Relaxed structures from a DFT study of interstitial H in amorphous In-Ti oxide (In:Ti = 5:1)

They can include metastable forms and reference structures, such as a clean host or a free molecule. Learned potentials proposed many of the starting structures, and made any amorphous part.

A periodic cell (HIn50O95Ti10, charge +1), relaxed in r2SCAN:
156
Lattice="12.5482 0 0 0 12.5482 0 0 0 12.5482" pbc="T T T"
O 1.646 1.272 0.014
Ti 9.498 1.002 0.054
O 7.353 1.4 0.209
In 2.742 12.061 0.223
O 11.044 5.058 0.343
Ti 0.456 5.236 0.342
In 1.592 8.274 0.302
In 8.344 8.896 0.313
O 11.432 1.421 0.376
O 9.094 6.903 0.479
O 12.008 7.722 0.472
O 11.955 10.912 0.542
O 1.961 6.209 0.586
Ti 5.285 9.406 0.591
In 5.922 12.464 0.737
O 3.881 8.134 0.844
O 6.989 10.522 0.786
O 9.448 2.952 0.93
O 4.127 0.974 1.075
In 7.178 5.847 1.141
O 4.359 10.856 1.105
O 6.585 8.012 1.391
O 5.019 5.712 1.514
O 9.309 0.237 1.711
O 3.287 3.42 1.929
In 11.43 9.37 1.867
In 12.196 12.491 1.902
In 11.284 3.073 1.961
In 10.274 6.197 2.04
In 7.888 2.106 2.132
O 0.281 4.485 2.116
O 9.331 9.562 2.073
O 1.717 12.083 2.103
O 1.085 8.973 2.234
O 7.037 4.005 2.451
O 6.737 0.304 2.71
In 8.172 11.2 2.683
In 3.954 7.245 2.782
In 5.023 4.013 2.893
In 3.276 1.165 2.954
O 8.275 6.302 2.997
O 11.514 1.414 3.25
O 2.174 6.356 3.309
O 11.132 7.672 3.259
In 2.237 10.438 3.263
O 10.303 4.475 3.384
In 1.953 4.273 3.463
O 3.862 9.188 3.517
O 11.826 10.912 3.496
In 7.098 7.97 3.571
O 1.681 2.19 3.708
O 6.809 10.004 3.825
In 0.681 7.595 3.884
O 5.007 2.114 4.042
O 3.592 11.951 4.103
O 8.372 2.321 4.243
In 8.244 4.626 4.347
O 5.365 6.923 4.33
O 3.896 4.573 4.592
In 6.717 0.957 4.739
In 10.076 1.054 4.733
In 5.052 10.476 4.7
O 8.59 12.068 4.683
O 1.13 9.406 4.961
In 11.375 4.604 5.239
In 10.199 7.614 5.223
Ti 12.339 10.867 5.272
O 1.023 12.241 5.283
O 0.909 4.142 5.43
O 12.219 6.583 5.425
O 8.139 7.961 5.352
In 0.683 1.888 5.468
O 6.658 4.786 5.656
O 11.115 2.564 5.798
In 4.458 2.967 5.934
O 9.67 5.654 5.926
Ti 4.562 6.116 5.902
O 10.881 9.441 5.982
O 5.575 12.254 6.005
O 2.834 6.828 6.063
O 10.967 12.081 6.053
In 3.045 12.153 6.172
O 3.74 10.206 6.292
O 2.787 1.776 6.402
In 9.181 10.879 6.383
O 6.331 2.124 6.691
In 2.295 8.842 6.748
In 1.154 5.72 6.882
O 4.498 4.6 7.237
O 5.161 7.24 7.19
In 7.082 7.925 7.195
O 0.46 10.57 7.348
In 7.133 4.04 7.533
O 7.989 12.3 7.485
O 0.372 1.602 7.58
O 8.479 9.365 7.56
Ti 6.374 0.442 7.678
O 0.722 7.669 7.703
O 11.901 4.767 7.924
In 10.984 2.773 8.031
O 9.139 3.768 7.989
In 11.69 9.07 8.066
In 11.908 12.248 8.103
In 9.876 5.73 8.229
O 2.364 12.296 8.188
Ti 2.253 1.545 8.328
O 7.698 6.258 8.411
O 10.327 0.924 8.533
O 4.039 2.042 8.745
O 5.236 11.868 8.748
O 2.133 5.392 8.804
O 2.826 9.109 8.819
O 6.106 9.176 8.844
O 10.425 7.645 8.968
O 10.528 10.659 8.971
In 4.21 4.293 9.307
O 6.79 1.261 9.375
O 6.375 4.125 9.473
In 8.743 0.291 9.623
In 4.504 8.092 9.575
In 8.911 9.172 9.561
In 1.331 7.456 9.695
In 1.831 10.823 9.672
O 1.6 2.46 9.768
In 0.607 4.367 9.848
Ti 6.06 10.662 9.982
O 0.249 9.325 10.078
O 7.822 10.925 10.097
Ti 4.652 0.685 10.158
O 11.487 3.092 10.239
O 0.161 12.2 10.172
Ti 7.265 6.075 10.305
O 9.456 5.58 10.385
O 5.339 6.379 10.413
O 3.112 12.382 10.646
O 7.696 7.755 10.816
O 8.926 2.142 10.941
O 0.045 6.169 10.855
In 6.872 2.75 11.05
O 2.883 7.575 11.016
In 11.361 10.729 11.076
In 0.166 1.573 11.178
O 5.668 12.067 11.238
O 4.88 2.085 11.318
O 3.565 4.387 11.262
O 5.153 9.456 11.3
In 10.685 7.08 11.389
O 9.949 9.136 11.447
O 9.837 12.253 11.405
In 9.898 3.9 11.491
H 3.14 9.805 11.69
O 7.298 4.828 11.845
O 2.235 10.128 11.876
O 0.965 3.801 12.019
In 3.948 6.169 12.218
In 3.11 2.753 12.475

A periodic cell (HIn50O95Ti10, charge +1), relaxed in HSE06:
156
Lattice="12.5482 0 0 0 12.5482 0 0 0 12.5482" pbc="T T T"
Ti 9.504 1.011 0.052
O 7.357 1.416 0.203
In 2.757 12.068 0.233
O 11.053 5.091 0.347
Ti 0.459 5.216 0.341
In 1.591 8.267 0.327
In 8.355 8.897 0.32
O 11.444 1.406 0.375
O 9.095 6.911 0.502
O 12.021 7.763 0.465
O 1.948 6.203 0.589
Ti 5.297 9.411 0.609
O 11.924 10.911 0.551
In 5.938 12.47 0.719
O 6.992 10.516 0.783
O 9.471 2.95 0.929
O 3.889 8.139 0.851
O 4.137 0.959 1.096
In 7.158 5.857 1.139
O 4.379 10.854 1.102
O 6.593 8.017 1.396
O 5.011 5.707 1.493
O 9.291 0.238 1.677
O 3.3 3.415 1.924
In 11.43 9.364 1.872
In 12.193 12.468 1.908
In 11.286 3.052 1.971
In 7.891 2.11 2.116
O 0.295 4.432 2.088
In 10.248 6.186 2.059
O 9.342 9.587 2.056
O 1.715 12.071 2.097
O 1.086 8.966 2.254
O 7.027 3.995 2.445
O 6.748 0.307 2.694
In 8.159 11.191 2.679
In 3.929 7.257 2.778
In 5.022 4.024 2.891
In 3.291 1.164 2.97
O 8.252 6.288 2.999
O 11.504 1.393 3.237
O 2.159 6.356 3.318
O 11.129 7.656 3.258
In 2.229 10.435 3.272
O 10.312 4.473 3.385
In 1.954 4.27 3.454
O 3.849 9.194 3.546
O 11.834 10.892 3.509
In 7.069 7.952 3.596
O 1.712 2.195 3.735
O 6.778 9.988 3.811
In 0.678 7.604 3.902
O 5.014 2.11 4.043
O 3.564 11.96 4.136
O 8.38 2.31 4.223
In 8.24 4.618 4.342
O 5.353 6.853 4.261
O 3.89 4.543 4.582
In 6.727 0.964 4.715
In 10.081 1.046 4.728
In 5.042 10.503 4.712
O 8.605 12.059 4.658
O 1.134 9.411 4.982
In 11.367 4.609 5.248
In 10.199 7.614 5.222
Ti 12.314 10.854 5.284
O 0.967 12.255 5.271
O 0.893 4.154 5.422
O 12.218 6.588 5.43
O 8.15 7.971 5.351
In 0.679 1.907 5.472
O 6.675 4.752 5.66
O 11.114 2.564 5.789
In 4.448 2.946 5.927
O 9.672 5.657 5.911
Ti 4.569 6.087 5.881
O 10.869 9.441 5.977
O 5.679 12.221 5.982
O 2.848 6.809 6.08
O 10.946 12.074 6.052
In 2.915 12.118 6.176
O 3.719 10.232 6.298
O 2.79 1.751 6.419
In 9.165 10.889 6.365
O 6.311 2.113 6.696
In 2.345 8.807 6.755
In 1.15 5.724 6.883
O 5.23 7.247 7.034
O 4.484 4.587 7.224
In 7.112 7.932 7.21
O 0.428 10.599 7.318
In 7.126 4.025 7.541
O 8.023 12.34 7.481
Ti 6.398 0.429 7.649
O 0.368 1.593 7.566
O 8.426 9.429 7.569
O 0.75 7.681 7.706
O 11.884 4.759 7.919
In 10.973 2.774 8.027
O 9.133 3.78 7.984
In 11.714 9.079 8.055
In 11.897 12.249 8.113
In 9.867 5.732 8.238
O 2.34 12.3 8.215
Ti 2.233 1.541 8.328
O 7.693 6.268 8.43
O 10.341 0.934 8.559
O 5.277 11.878 8.745
O 4.006 2.034 8.777
O 2.107 5.378 8.8
O 2.831 9.11 8.838
O 10.407 7.664 8.874
O 6.057 9.168 8.863
O 10.553 10.646 8.986
In 4.186 4.245 9.288
O 6.799 1.272 9.358
O 6.344 4.135 9.464
In 8.947 9.176 9.546
In 8.736 0.318 9.626
O 1.566 2.46 9.738
In 1.322 7.464 9.702
In 4.485 8.146 9.703
In 1.836 10.825 9.701
In 0.584 4.374 9.841
Ti 6.088 10.664 9.971
O 0.263 9.34 10.064
O 7.832 10.921 10.065
Ti 4.674 0.67 10.157
O 11.487 3.095 10.248
O 0.16 12.201 10.184
Ti 7.249 6.107 10.314
O 9.491 5.602 10.396
O 5.354 6.424 10.463
O 3.162 12.338 10.657
O 0.038 6.182 10.847
O 7.716 7.762 10.804
O 8.921 2.171 10.95
In 6.873 2.764 11.033
O 2.857 7.567 11.041
In 11.355 10.736 11.081
In 0.172 1.576 11.18
O 5.705 12.07 11.222
O 4.898 2.061 11.318
O 3.59 4.372 11.255
O 5.175 9.485 11.329
In 10.689 7.075 11.436
O 9.956 9.124 11.438
O 9.827 12.274 11.397
In 9.912 3.913 11.49
H 3.129 9.818 11.743
O 7.302 4.857 11.835
O 2.223 10.13 11.914
O 0.965 3.817 11.998
In 3.93 6.149 12.225
O 1.687 1.28 12.519
In 3.147 2.744 12.478

A periodic cell (HIn50O95Ti10, charge +1), relaxed in r2SCAN:
156
Lattice="12.5482 0 0 0 12.5482 0 0 0 12.5482" pbc="T T T"
Ti 9.48 0.969 0.034
O 1.613 1.291 0.028
O 7.361 1.357 0.177
In 1.863 8.534 0.203
In 8.297 8.874 0.238
In 2.729 12.08 0.178
O 11.406 1.399 0.342
O 11.029 4.903 0.373
Ti 0.428 5.4 0.396
O 8.996 6.851 0.414
Ti 5.311 9.462 0.546
O 1.921 6.423 0.593
O 11.734 7.475 0.646
O 11.76 10.865 0.574
In 5.893 12.485 0.713
O 3.943 8.151 0.8
O 7.009 10.556 0.756
O 9.413 2.897 0.9
O 4.085 0.973 1.058
In 7.152 5.827 1.116
O 4.354 10.857 1.138
O 6.57 8.03 1.345
O 4.99 5.701 1.51
O 9.323 0.179 1.685
In 11.288 3.126 1.885
O 3.246 3.417 1.927
In 11.366 9.306 1.879
In 12.134 12.456 1.898
In 10.302 6.239 1.954
In 7.891 2.105 2.111
O 1.08 8.964 2.13
O 1.677 12.073 2.093
O 0.278 4.594 2.173
O 9.156 9.396 2.176
O 7.011 3.992 2.424
O 6.724 0.338 2.686
In 3.948 7.227 2.686
In 8.161 11.236 2.66
In 3.213 1.128 2.937
In 5.006 3.941 2.869
O 8.28 6.284 2.936
O 11.49 1.452 3.173
In 2.224 10.408 3.231
O 10.29 4.49 3.345
O 11.113 7.681 3.304
O 2.23 6.355 3.371
In 7.456 8.164 3.36
In 1.95 4.275 3.484
O 3.859 9.141 3.548
O 11.743 10.871 3.466
O 1.726 2.205 3.81
In 0.671 7.565 3.809
O 6.792 10.057 3.815
O 4.972 2.078 4.045
O 3.533 11.937 4.114
O 8.389 2.338 4.226
In 8.252 4.65 4.324
O 5.352 7.066 4.353
O 3.952 4.576 4.587
H 5.025 7.936 4.646
In 6.743 0.986 4.721
In 10.118 1.074 4.707
In 5.036 10.545 4.679
O 8.601 12.1 4.655
O 1.105 9.381 4.886
In 11.395 4.57 5.161
In 10.242 7.575 5.257
O 8.177 7.933 5.279
Ti 12.283 10.845 5.252
O 0.944 12.241 5.252
O 12.241 6.545 5.392
O 0.937 4.137 5.474
In 0.763 1.904 5.601
O 6.666 4.779 5.642
O 11.177 2.549 5.807
In 4.394 2.884 5.947
O 9.698 5.61 5.924
Ti 4.454 6.006 6.003
O 10.828 9.438 5.972
O 10.949 12.081 6.042
O 5.661 12.221 5.965
O 2.802 6.797 6.138
In 2.909 12.076 6.189
O 3.714 10.171 6.258
In 9.164 10.897 6.36
O 2.811 1.649 6.525
O 6.301 2.115 6.687
In 2.204 8.858 6.737
In 1.094 5.703 6.93
O 5.195 7.226 7.088
In 7.108 7.883 7.112
O 4.393 4.564 7.236
O 0.389 10.49 7.226
In 7.176 3.999 7.493
O 8.417 9.383 7.519
O 8.002 12.314 7.498
Ti 6.355 0.407 7.639
O 0.424 1.597 7.696
O 0.66 7.654 7.699
O 9.164 3.718 7.985
O 11.905 4.766 7.989
In 11.035 2.754 8.05
In 11.638 9.052 8.066
In 11.965 12.223 8.082
In 9.877 5.692 8.217
O 2.18 12.141 8.151
O 7.698 6.229 8.353
O 10.371 0.9 8.526
Ti 2.315 1.408 8.596
O 5.199 11.902 8.706
O 4.044 2.122 8.757
O 2.779 9.078 8.79
O 6.047 9.213 8.781
O 2.112 5.433 8.857
O 10.355 7.633 8.95
O 10.495 10.647 8.951
In 4.219 4.361 9.33
O 6.75 1.248 9.387
O 6.383 4.123 9.416
In 8.86 9.198 9.52
In 8.75 0.3 9.582
In 4.48 8.132 9.58
In 1.3 7.459 9.693
In 1.859 10.788 9.762
O 1.605 2.497 9.877
In 0.616 4.389 9.935
Ti 6.013 10.668 9.937
Ti 4.734 0.807 10.148
O 0.195 9.296 10.063
O 7.763 10.951 10.091
Ti 7.239 6.054 10.244
O 0.129 12.178 10.171
O 11.509 3.085 10.259
O 5.285 6.351 10.308
O 3.007 0.241 10.365
O 9.413 5.538 10.366
O 7.663 7.741 10.729
O 8.924 2.129 10.9
O 12.537 6.217 10.882
In 6.901 2.782 11.037
O 2.888 7.607 10.989
In 11.344 10.716 11.062
In 0.135 1.525 11.169
O 5.443 12.013 11.249
O 3.548 4.408 11.273
O 5.274 9.409 11.274
O 4.924 2.154 11.371
In 10.604 7.069 11.353
O 9.907 9.127 11.423
O 9.81 12.236 11.365
In 9.914 3.864 11.466
O 7.21 4.837 11.804
O 2.106 10.367 11.807
O 1.001 3.959 12.098
In 3.913 6.183 12.199
In 3.054 2.777 12.457

A periodic cell (HIn50O95Ti10, charge +1), relaxed in HSE06:
156
Lattice="12.5482 0 0 0 12.5482 0 0 0 12.5482" pbc="T T T"
Ti 9.484 0.966 0.038
O 7.371 1.357 0.171
In 1.906 8.566 0.228
In 8.302 8.876 0.234
In 2.732 12.08 0.22
O 11.419 1.378 0.335
O 11.031 4.89 0.38
Ti 0.421 5.395 0.391
O 8.974 6.851 0.415
O 1.883 6.451 0.595
Ti 5.329 9.47 0.563
O 11.733 10.843 0.579
O 11.678 7.462 0.669
O 7.015 10.556 0.748
In 5.898 12.494 0.685
O 3.955 8.154 0.813
O 9.429 2.874 0.905
O 4.088 0.961 1.087
In 7.127 5.837 1.11
O 4.378 10.86 1.128
O 6.584 8.04 1.339
O 4.975 5.716 1.519
O 9.315 0.151 1.652
In 11.286 3.115 1.893
O 3.265 3.416 1.938
In 10.289 6.237 1.948
In 11.366 9.289 1.888
In 12.109 12.428 1.901
In 7.883 2.112 2.095
O 0.292 4.555 2.149
O 1.077 8.967 2.132
O 1.656 12.07 2.097
O 9.144 9.399 2.177
O 6.996 3.988 2.411
O 6.726 0.352 2.668
In 3.935 7.258 2.709
In 8.136 11.242 2.657
In 5.007 3.961 2.891
O 8.275 6.274 2.92
In 3.236 1.136 2.969
O 11.469 1.432 3.153
O 10.302 4.498 3.349
O 11.117 7.67 3.31
In 7.523 8.188 3.326
In 2.185 10.422 3.263
O 2.223 6.354 3.373
In 1.946 4.273 3.481
O 3.825 9.169 3.548
O 11.748 10.85 3.477
O 1.754 2.212 3.843
In 0.674 7.571 3.82
O 6.755 10.04 3.789
O 4.977 2.088 4.064
O 3.512 11.946 4.139
O 8.397 2.32 4.198
In 8.267 4.646 4.304
O 5.333 6.989 4.305
O 3.949 4.564 4.605
O 8.611 12.089 4.638
In 6.747 0.993 4.701
In 10.121 1.067 4.701
H 5.171 7.855 4.7
In 5.012 10.542 4.684
O 1.093 9.379 4.903
In 11.394 4.573 5.171
O 8.207 7.939 5.25
O 0.905 12.24 5.25
In 10.266 7.573 5.262
Ti 12.257 10.84 5.267
O 12.251 6.546 5.395
O 0.927 4.149 5.478
In 0.774 1.921 5.621
O 6.721 4.715 5.637
O 11.181 2.547 5.793
O 9.718 5.621 5.928
O 5.738 12.192 5.943
In 4.398 2.878 5.972
Ti 4.423 6.001 5.989
O 10.81 9.437 5.982
O 10.931 12.073 6.038
O 2.792 6.797 6.17
In 2.831 12.062 6.2
O 3.679 10.19 6.258
In 9.149 10.898 6.352
O 2.829 1.629 6.549
O 6.295 2.093 6.693
In 2.212 8.85 6.758
In 1.078 5.712 6.945
O 5.251 7.249 6.926
In 7.154 7.848 7.083
O 4.397 4.58 7.237
O 0.355 10.497 7.214
In 7.201 3.97 7.493
O 8.354 9.414 7.515
O 8.029 12.331 7.498
Ti 6.378 0.386 7.608
O 0.417 1.591 7.688
O 0.662 7.666 7.717
In 11.046 2.744 8.046
O 9.184 3.716 7.98
O 11.903 4.759 7.997
In 11.64 9.056 8.076
In 11.972 12.229 8.088
In 9.88 5.685 8.226
O 2.122 12.142 8.157
O 7.703 6.221 8.343
O 10.386 0.899 8.548
Ti 2.339 1.406 8.629
O 5.23 11.922 8.693
O 4.042 2.158 8.777
O 2.768 9.079 8.817
O 5.982 9.228 8.803
O 2.089 5.448 8.874
O 10.332 7.64 8.902
O 10.498 10.63 8.965
In 4.236 4.392 9.333
O 6.76 1.253 9.379
O 6.395 4.126 9.403
In 8.859 9.197 9.499
In 8.746 0.317 9.584
In 1.287 7.467 9.713
In 4.459 8.173 9.675
O 1.58 2.5 9.848
In 1.842 10.796 9.77
In 0.607 4.395 9.935
Ti 6.017 10.676 9.929
Ti 4.766 0.828 10.127
O 0.195 9.307 10.071
O 7.755 10.947 10.066
Ti 7.215 6.059 10.229
O 0.116 12.172 10.188
O 3.035 0.286 10.289
O 11.522 3.08 10.268
O 5.271 6.355 10.265
O 9.424 5.534 10.373
O 7.656 7.725 10.693
O 8.922 2.149 10.911
O 12.514 6.227 10.885
In 6.911 2.798 11.029
O 2.872 7.603 11.018
In 11.32 10.718 11.063
In 0.144 1.519 11.168
O 5.425 12.018 11.229
O 3.592 4.398 11.288
O 5.298 9.426 11.305
O 4.954 2.138 11.382
In 10.581 7.061 11.37
O 9.889 9.113 11.409
O 9.794 12.248 11.359
In 9.94 3.858 11.458
O 7.177 4.866 11.791
O 2.13 10.389 11.809
O 1.023 3.996 12.083
In 3.867 6.166 12.237
O 1.663 1.296 12.524
In 3.101 2.768 12.47

A periodic cell (HIn50O95Ti10, charge -1), relaxed in r2SCAN:
156
Lattice="12.5482 0 0 0 12.5482 0 0 0 12.5482" pbc="T T T"
Ti 9.475 0.975 0.001
O 7.335 1.375 0.154
In 8.342 8.882 0.173
In 2.708 12.025 0.197
O 11.421 1.384 0.318
O 11.035 4.869 0.333
Ti 0.432 5.354 0.333
In 1.878 8.461 0.297
O 9.065 6.851 0.358
Ti 5.331 9.415 0.529
O 1.91 6.361 0.575
O 11.786 7.468 0.611
O 11.702 10.875 0.576
O 7.024 10.548 0.738
In 5.894 12.457 0.677
O 9.426 2.868 0.895
O 3.966 8.125 0.909
O 4.096 0.958 1.036
In 7.211 5.807 1.059
O 4.373 10.838 1.084
O 6.645 8.013 1.19
O 5.085 5.662 1.474
O 9.311 0.171 1.652
In 11.307 3.109 1.851
O 3.305 3.461 1.873
In 10.352 6.241 1.915
In 11.383 9.297 1.869
In 12.118 12.456 1.875
In 7.872 2.09 2.086
O 0.306 4.572 2.12
O 9.172 9.386 2.14
O 1.662 12.095 2.099
O 1.055 8.99 2.173
O 7.051 3.992 2.417
In 8.141 11.21 2.626
O 6.72 0.326 2.657
In 3.246 1.123 2.916
In 5.04 4.01 2.887
O 8.357 6.279 2.87
In 4.152 7.247 2.876
O 11.513 1.448 3.176
O 10.325 4.476 3.305
O 2.305 6.401 3.271
O 11.174 7.672 3.274
In 7.434 8.142 3.306
In 2.206 10.445 3.257
In 2.005 4.324 3.438
O 11.736 10.893 3.459
H 5.794 7.047 3.592
O 3.769 9.136 3.615
O 1.738 2.242 3.712
O 6.717 10.043 3.719
In 0.756 7.584 3.834
O 4.982 2.093 3.979
O 3.574 11.916 4.097
O 8.379 2.291 4.188
In 8.292 4.635 4.268
O 3.979 4.696 4.606
O 8.587 12.06 4.628
In 6.718 0.918 4.7
In 10.084 1.064 4.669
In 5.018 10.358 4.781
O 1.085 9.415 4.91
In 11.398 4.6 5.126
In 10.255 7.619 5.2
O 8.228 7.997 5.204
Ti 12.281 10.864 5.232
O 0.969 12.256 5.223
O 0.925 4.166 5.406
O 12.249 6.584 5.375
In 0.691 1.916 5.454
O 6.744 4.728 5.583
O 11.121 2.578 5.744
In 4.423 2.932 5.839
O 9.713 5.647 5.874
O 5.372 7.563 5.874
O 10.858 9.471 5.952
O 10.947 12.11 6.016
O 5.583 12.195 5.957
O 2.674 6.891 6.101
In 2.961 12.144 6.156
O 3.662 10.226 6.348
O 2.754 1.746 6.37
Ti 4.34 6.184 6.368
In 9.166 10.914 6.365
O 6.308 2.08 6.604
In 2.157 8.93 6.81
In 1.029 5.734 6.915
In 7.024 7.918 7.035
O 0.41 10.535 7.226
O 4.504 4.378 7.261
O 7.942 12.324 7.447
In 7.081 3.974 7.472
O 8.399 9.376 7.457
Ti 6.286 0.428 7.638
O 0.368 1.635 7.564
O 0.644 7.678 7.728
O 9.099 3.735 7.946
O 11.849 4.764 7.919
In 10.976 2.77 7.993
In 11.65 9.085 8.042
In 9.815 5.712 8.13
In 11.976 12.258 8.063
O 4.467 6.628 8.183
O 2.164 12.232 8.177
Ti 2.305 1.483 8.334
O 7.623 6.294 8.316
O 10.351 0.908 8.484
O 4.144 1.617 8.543
O 6.048 9.094 8.728
O 5.252 11.765 8.703
O 2.021 5.425 8.823
O 10.369 7.632 8.858
O 2.743 9.132 8.878
O 10.491 10.68 8.883
O 6.78 1.246 9.334
In 4.263 4.798 9.312
O 6.382 4.197 9.439
In 8.903 9.153 9.44
In 8.737 0.278 9.54
In 1.311 7.48 9.716
In 4.472 8.101 9.669
O 1.68 2.45 9.759
In 1.85 10.795 9.841
In 0.595 4.349 9.88
Ti 6.082 10.591 9.898
O 0.147 9.302 10.039
O 7.835 10.887 10.01
Ti 4.675 0.635 10.127
O 11.49 3.074 10.227
O 0.121 12.192 10.161
O 9.456 5.569 10.286
Ti 7.298 6.073 10.258
O 3.109 12.42 10.617
O 5.489 6.425 10.722
O 7.778 7.775 10.69
O 8.911 2.111 10.879
O 12.545 6.194 10.855
In 6.844 2.739 10.976
O 2.904 7.54 11.026
In 11.347 10.73 11.05
In 0.169 1.556 11.141
O 3.59 4.437 11.226
O 5.699 11.993 11.178
O 4.858 2.073 11.258
In 10.64 7.077 11.312
O 5.269 9.409 11.262
O 9.804 12.236 11.334
O 9.962 9.131 11.375
In 9.805 3.894 11.454
O 7.46 4.718 11.797
O 1.937 10.287 11.921
O 1.015 3.912 12.021
In 3.942 6.155 12.309
In 3.103 2.768 12.404
O 1.644 1.294 12.533

A periodic cell (HIn50O95Ti10, charge -1), relaxed in HSE06:
156
Lattice="12.5482 0 0 0 12.5482 0 0 0 12.5482" pbc="T T T"
Ti 9.482 0.972 0
O 7.344 1.376 0.146
In 8.353 8.869 0.181
In 2.718 12.038 0.2
O 11.431 1.368 0.309
O 11.039 4.858 0.341
Ti 0.432 5.367 0.339
In 1.929 8.486 0.314
O 9.045 6.836 0.371
Ti 5.357 9.429 0.511
O 1.898 6.393 0.567
O 11.737 7.442 0.648
O 11.681 10.856 0.582
O 7.032 10.54 0.72
In 5.903 12.466 0.65
O 9.441 2.849 0.896
O 3.988 8.135 0.904
O 4.4 10.842 1.043
O 4.101 0.947 1.056
In 7.192 5.807 1.055
O 6.651 8.021 1.19
O 5.077 5.671 1.477
O 9.3 0.151 1.616
In 11.309 3.11 1.85
O 3.32 3.456 1.883
In 10.334 6.239 1.925
In 11.379 9.281 1.875
In 12.105 12.437 1.868
In 7.869 2.093 2.066
O 0.321 4.555 2.106
O 9.169 9.389 2.135
O 1.649 12.094 2.086
O 1.052 8.982 2.175
O 7.037 3.981 2.411
O 6.725 0.331 2.637
In 8.129 11.207 2.611
In 3.253 1.145 2.926
In 5.038 4.025 2.904
O 8.331 6.273 2.873
In 4.135 7.29 2.873
O 11.494 1.435 3.145
O 10.331 4.487 3.309
O 2.307 6.416 3.291
O 11.167 7.667 3.287
In 7.426 8.146 3.308
In 2.165 10.46 3.269
In 2.007 4.333 3.44
O 11.743 10.879 3.467
H 5.76 7.071 3.603
O 3.759 9.187 3.596
O 1.755 2.257 3.737
O 6.701 10.042 3.702
In 0.749 7.592 3.844
O 4.988 2.098 3.99
O 3.527 11.951 4.122
O 8.393 2.272 4.159
In 8.299 4.625 4.252
O 3.97 4.67 4.617
O 8.607 12.052 4.596
In 6.732 0.937 4.675
In 10.096 1.055 4.655
In 4.998 10.438 4.739
O 1.078 9.423 4.918
In 11.391 4.608 5.136
In 10.253 7.622 5.206
O 8.233 8.015 5.197
Ti 12.247 10.855 5.241
O 0.911 12.269 5.215
O 0.91 4.183 5.408
O 12.249 6.591 5.38
In 0.694 1.94 5.463
O 6.787 4.645 5.584
O 11.124 2.577 5.727
In 4.419 2.916 5.849
O 9.72 5.658 5.873
O 5.401 7.458 5.921
O 5.689 12.165 5.924
O 10.852 9.471 5.953
O 10.922 12.097 6.013
O 2.668 6.894 6.128
In 2.834 12.116 6.164
O 3.64 10.249 6.315
In 9.143 10.903 6.326
O 2.755 1.724 6.387
Ti 4.31 6.162 6.414
O 6.293 2.053 6.616
In 2.173 8.926 6.82
In 1.007 5.749 6.929
In 7.042 7.917 7.04
O 0.393 10.554 7.211
O 4.475 4.367 7.267
O 7.986 12.332 7.441
In 7.104 3.93 7.474
O 8.379 9.4 7.455
Ti 6.332 0.393 7.608
O 0.357 1.624 7.552
O 0.656 7.698 7.741
O 9.115 3.737 7.943
O 11.835 4.758 7.915
In 10.982 2.766 7.989
In 9.812 5.712 8.135
In 11.665 9.092 8.051
In 11.964 12.254 8.075
O 4.421 6.609 8.217
O 2.146 12.243 8.203
Ti 2.29 1.488 8.341
O 7.628 6.302 8.327
O 10.364 0.914 8.507
O 4.097 1.64 8.598
O 6.031 9.098 8.727
O 5.288 11.78 8.69
O 1.981 5.433 8.835
O 10.357 7.641 8.798
O 2.749 9.149 8.882
O 10.513 10.662 8.913
O 6.798 1.248 9.306
In 4.28 4.786 9.323
O 6.388 4.191 9.422
In 8.919 9.145 9.428
In 8.74 0.286 9.545
O 1.641 2.452 9.739
In 1.311 7.483 9.729
In 4.474 8.102 9.671
In 0.578 4.359 9.895
Ti 6.1 10.591 9.886
In 1.854 10.795 9.864
O 0.163 9.307 10.044
O 7.841 10.875 9.983
Ti 4.69 0.629 10.116
O 11.497 3.076 10.239
O 0.118 12.186 10.173
O 9.472 5.572 10.295
Ti 7.298 6.082 10.258
O 3.154 12.386 10.626
O 5.503 6.429 10.721
O 7.793 7.763 10.678
O 8.911 2.124 10.886
O 12.531 6.214 10.867
In 6.853 2.738 10.96
O 2.913 7.547 11.024
In 0.172 1.549 11.136
In 11.339 10.724 11.054
O 3.627 4.431 11.238
O 5.731 11.995 11.154
O 4.881 2.049 11.264
In 10.626 7.062 11.345
O 5.296 9.416 11.255
O 9.798 12.244 11.329
O 9.963 9.108 11.373
In 9.82 3.892 11.451
O 7.449 4.729 11.787
O 1.936 10.299 11.941
O 1.031 3.959 12.019
In 3.939 6.16 12.308
In 3.138 2.768 12.414
O 1.678 1.312 12.493
